Calculated properties

Ru₂PtNi(010) surface (space group Cm), film 4.0 angstroms in thickness by DFT (PBE) (remark: doubtful: it includes the strain energy of another functional's geometry) -> γ_surf 2.61 J m⁻²
PtCu(11-20) surface (space group P-6m2), film 5.5 angstroms in thickness by DFT (PBE) -> γ_surf 1.80 J m⁻²
Sn₂CGe(11-20) surface (space group R3m), film 3.9 angstroms in thickness by DFT (PBE) (remark: doubtful: it includes the strain energy of another functional's geometry) -> γ_surf 0.47 J m⁻²
Th2S3-type Ti2O3 (space group Pnma), (100) surface, 15.8 Å film by MACE-MPA-0 (machine-learned potential) -> γ_surf 0.74 J m⁻²
rutile hafnia(100) surface, film 12.0 angstroms in thickness by MACE-MPA-0+D3(BJ) (machine-learned potential) -> γ_surf 1.46 J m⁻²
KFe₂S₃(110) surface (space group Cmcm), film 6.7 angstroms in thickness by DFT (PBEsol) (remark: doubtful) -> γ_surf 0.17 J m⁻²
NaYbS₂(11-20) surface (space group R-3m), film 7.8 angstroms in thickness by DFT (PBE) -> γ_surf 0.79 J m⁻²
ordered Sn₀.₅Si₀.₅O₂(100) surface (space group Pmn2₁), film 8.9 angstroms in thickness by CHGNet 0.3.0 (machine-learned potential) -> γ_surf 0.74 J m⁻²
gamma titanium aluminide(101) surface, film 11.5 angstroms in thickness by DFT-LDA (remark: doubtful: it includes the strain energy of another functional's geometry) -> γ_surf 1.97 J m⁻²
MoGeSi (space group Pmn21), (100) surface, 5.1 Å film by DFT-LDA (remark: doubtful: it includes the strain energy of another functional's geometry) -> γ_surf 2.36 J m⁻²
In₂AlP₂As(11-20) surface (space group P3m1), film 4.2 angstroms in thickness by PET-OMAD-S (machine-learned potential) -> γ_surf 0.58 J m⁻²
InGa₂N₃(010) surface (space group Imm2), film 15.0 angstroms in thickness by DFT (PBE) -> γ_surf 1.57 J m⁻²
BaCP₂(10-10) surface (space group R-3m), film 6.0 angstroms in thickness by DFT (PBEsol) -> γ_surf 0.09 J m⁻²
TiMoN(110) surface (space group I4₁md), film 7.4 angstroms in thickness by SCAN (remark: doubtful: it includes the strain energy of another functional's geometry) -> γ_surf 2.91 J m⁻²
MnNiTe2 (space group P-3m1), (10-10) surface, 14.1 Å film by WC (remark: doubtful: it includes the strain energy of another functional's geometry) -> γ_surf 0.70 J m⁻²
SrRh₂Ge₂(101) surface (space group I4/mmm), film 11.8 angstroms in thickness by PET-OMat-S (machine-learned potential) -> γ_surf 1.12 J m⁻²